Simulation summary

Compound & Symmetry & System & Theory & Remark & Result \\
\hline
gaseous Si(NHMe) & - & name: (methylamido)silicon & binary-encounter-Bethe (BEB) theory on G0W0 levels//ωB97X-D3(BJ) & not checked against measurements & electron-impact total ionization cross section (TICS) at 8 eV 0.316 Å²; electron-impact total ionization cross section (TICS) at 10 eV 0.833 Å²; electron-impact total ionization cross section (TICS) at 12 eV 1.64 Å²; electron-impact total ionization cross section (TICS) at 15 eV 2.88 Å²; electron-impact total ionization cross section (TICS) at 20 eV 4.99 Å²; electron-impact total ionization cross section (TICS) at 30 eV 7.71 Å² \\
amorphous HfAl2O5 network & - & one N2 molecule, at one cell's bottleneck, in a ring of 4 Al, 1 Hf and 5 O atoms, centred 1.92 Å from the nearest atom of the undisturbed glass, closest contact N to Hf 2.29 Å & r2SCAN on r2SCAN+rVV10 geometries & not checked against measurements; a learned potential made the glass; for the intact gas, which may also react with the glass; counted from a lower form of the glass & activation energy for diffusion, from the most stable site to the top of the easiest path through the glass 2.42 eV \\
a 6-layer stack of WS2 in AbA BcB CaC AbA BcB CaC stacking & - & sites lettered from the bottom, anions in capitals & rev-vdW-DF2 & not checked against measurements; this method probably binds layers somewhat too strongly & interlayer binding energy per unit area per interface 22.58 meV Å⁻² \\
monoclinic HfO2 & - & defect pair of a substitutional indium impurity at the hafnium site and a substitutional fluorine impurity at the oxygen site, O site surrounded by 3 Hf atoms averaging 2.08 Å away, m_tot(q = +1) = 1 μB, m_tot(q = 0) = 0 μB & HSE06 & such values missed their lab check & 1D effective phonon energy ħΩ, charge +1, +1/0 CCD 26 meV; lattice relaxation energy in charge state 0, starting from the relaxed structure of charge state +1 1.25 eV; dimensionless Huang–Rhys coupling constant S for the defect relaxing in charge state 0 from its charge +1 geometry 36; 1D effective phonon energy ħΩ, charge 0, +1/0 CCD 29 meV; emission bandwidth at 0 K for electron capture by a center of charge +1 0.54 eV \\
GaAlSb2 & P-4m2 & interstitial Cr, an ordered alloy & r2SCAN+rVV10 with HSE06 band edges & a lower state may be missing; a further charge may be stable & highest stable charge state 1 e; minimum stable charge q_min 0.00 e \\
oxygen vacancy with an added hydrogen atom near the interface of monoclinic HfO2(001) deposited on amorphous SiO2 & - & a-SiO2 side of interface 1, d = 0.6 Å & TASK & one site in one model; shallow levels aren't counted; the passivant doesn't stay bonded at the defect; a nearby site is lower; a lower state of another sort isn't counted; includes a wider rearrangement of the stack; its rebonding leaves an atom further out short of a bond & stable charge q for EF at the VBM of monoclinic HfO2 3 e; most stable charge state with the Fermi level at the conduction-band minimum of monoclinic HfO2 -1 e \\
reaction of [Ge(C2O4)2(OH)2]²⁻ with C2H2O4 in water to give [Ge(C2O4)3]²⁻ plus 2 H2O & - & ligand, in any protonation state: oxalate & r2SCAN-D4/SMD//B3LYP-D4 with no outer waters & not checked against measurements, and ωB97M-V/SMD's mean absolute error on binding constants is 9.3 log units & logarithm of the equilibrium constant (log_10 K) at 25 °C 8.3 \\
interstitial H near the interface of Al2O3 on cation-terminated In0.5Ga0.5As(001) & - & 0.4 Å into the amorphous Al2O3 from interface 1, the upper cation-terminated (001) face of In0.5Ga0.5As against Al2O3, bonded to 1 O at charge +1, bonded to 1 In at charge -1, Fermi level at the VBM of In0.5Ga0.5As, against H2 molecules & HSE06 & one site in one model; the H stays a proton, with its electrons on the stack's own atoms; a charge may be bound only by the small cell; not checked against measurements & formation energy (q = 0) 0.78 eV \\
an O vacancy in amorphous In-W-Zn oxide (In:W:Zn = 3:1:2) & - & Fermi level at the conduction band minimum, against ½O2 & r2SCAN & a learned potential made the glass; not checked against measurements; single trapped electrons weren't searched, and may be lower in hybrids & std. dev. of formation energy over sites, q = +2 0.48 eV \\
H diffusion along a Σ9 symmetric tilt grain boundary in bcc W with (114) boundary plane and [1-10] tilt axis & - & - & PBEsol & the same calculation in r2SCAN missed its lab check & substitutional H energy relative to the most stable H site there 1.94 eV; energy penalty for interstitial occupancy by H relative to its most stable state there 0.00 eV \\
O penetration into RuAl(110) (Al/Ru termination) & - & weakest-bound atom of a 5.3 atoms/nm² O adlayer (4 per supercell), from its preferred adsorption site to its preferred subsurface site in the top 2.15 Å, others still adsorbed & BEEF-vdW + harmonic transition-state theory on rescaled rev-vdW-DF2 geometries and vibrations & not checked against measurements & log10 k (k in s⁻¹) at 200 °C -5.0; log10 k (k in s⁻¹) at 300 °C -1.9; log10 k (k in s⁻¹) at 400 °C 0.3 \\
MoP & P-6m2, hexagonal & vacancy-assisted tantalum migration, occupying the Mo lattice site, associated with a missing Mo atom & r2SCAN & this method missed its lab check; a structure wasn't relaxed in its final electronic state & Ea for diffusion at constant cv 4.02 eV \\
hydroxylated α-cristobalite SiO2(101) (single silanols, 4.9 OH/nm²) & - & reaction Ga-O-H* + GaMe3 → Ga-O-GaMe2* + CH4 (next cycle's ligand exchange; following O-H* + GaMe3 → O-GaMe2* + CH4 and then O-GaMe2* + H2O → O-GaMe(OH)* + CH4 and then O-GaMe(OH)* + H2O → O-Ga(OH)2* + CH4; the grafted Ga is bonded to one O and one OH of the surface), 1.63 nm² surface cell & rev-vdW-DF2//r2SCAN+rVV10 & not checked against measurements; the starting surface has a lower form & binding energy of the reactant to the surface (negative if bound) -0.81 eV; overall reaction energy ΔE (isolated reactants → isolated products) -1.25 eV; reaction energy from separated reactants to separated products at the most favorable site found -1.37 eV; reaction energy ΔEr before product desorption, referenced to the separated reactants -1.35 eV; energy of desorption of the volatile reaction product 0.10 eV \\
monoclinic (P21/c) HfO2 with Ca on 6.25% of the cation sites and Nb on 12.5% of the cation sites & - & stress-free, one quasi-random Hf26Nb4Ca2O64 cell & r2SCAN & not checked against measurements & computed energy gap (counting any defect levels) 3.43 eV \\
amorphous In-Zn-O with In:Zn = 2:1 & - & Zn atom (bonded to 4 O; 3.74 Å from the defect) at interstitial H (charge -1; as a hydroxyl; nearest metals Zn at 2.5 Å, In at 2.5 Å, Zn at 2.5 Å, In at 2.9 Å and Zn at 3.1 Å) & r2SCAN & such values missed their lab check; a learned potential made the glass; it may ionize in a larger cell; metals trap two of the electrons, and in HSE06 such forms are almost never as stable as charge +1 & ⁶⁷Zn quadrupole coupling constant (C_Q) 17.8 MHz; EFG asymmetry parameter η 0.84 \\
amorphous Ga-Zn-O with Ga:Zn = 5:1 & - & O atom (neighbours Ga at 1.82 Å (which has 4 O), Ga at 1.94 Å (4 O), Ga at 1.94 Å (5 O); H at 2.29 Å; 2.29 Å from the defect) at an O vacancy with one H 2.2 Å away (charge -1; as H on metal; the missing O was bonded to 2 Ga and 1 Zn; the metals nearest to the vacant site are Ga at 1.4 Å, Ga at 1.6 Å, Zn at 2.4 Å, Ga at 2.7 Å and Zn at 3.1 Å) & r2SCAN ΔSCF & not checked against measurements; a learned potential made the glass; metals trap two of the electrons; without the cell's charged background, about 0.2 eV higher per unit of positive charge & O 1s core-level shift (CLS) from the mean O binding energy in the pristine film -0.70 eV \\